Computed values

[LDA] cubic perovskite CaVO3, at a pressure of 3 GPa: mean atomic volume = 10 Å³/atom
[PBE] NiSnSb (space group Pbca): net magnetization = 0.0 Bohr magnetons per atom
[SCAN] GeNbAsO6 (space group P312): calculated minimum vertical band gap = 1.145 eV
[PBE] magnesium metastannate (space group Cm): average first-shell bond length around the Sn site = 2.073 Å